At the SOGGA11-X level, Ge replacing Ta in monoclinic KO$_{3}$Ta (#12) (substituted fraction x = 1/6) (remark: doubtful) shows a theoretical widest gap in the density of states around E$_{F}$ of 4.918 eV. As measured, undoped KO3Ta (perovskite, Pm-3m) has a band gap of 3.5 eV (approximate).
At the r²SCAN+rVV10 level, Mn replacing P (site 2 of 2) in orthorhombic CdP$_{2}$ (substituted fraction x = 1/16) shows a total magnetic moment per cell of 4 μB and a largest on-site spin moment of 3.690 μB.